We ran rev-vdW-DF2//r2SCAN+rVV10 on the reaction H(surface) + 1/2 Cl2(g) → Cl(surface) + 1/2 H2(g) on Ge(110), with one H on each top Ge atom, after replacing 2.2 H per nm² by Cl (1.36 nm² cell) (remark: r2SCAN+rVV10 missed its lab check on metals) and found that its average reaction energy from zero to this coverage is -1.61 eV.